Task: estimate the DFT (PBEsol) result for orthorhombic tungsten ruthenium iridium oxide W₂RuIrO₈ [Cmm2, No. 35].
Answer: lattice constant a 6.771 Å, lattice constant b 6.771 Å and lattice constant c 5.693 Å

Task: estimate the PET-MAD-S 1.6 (machine-learned potential) result for Cd substituting for Zn (12-fold site) in Ag5Zn8 [I-43m] (1 in 16).
Answer: substitution energy 0.15 eV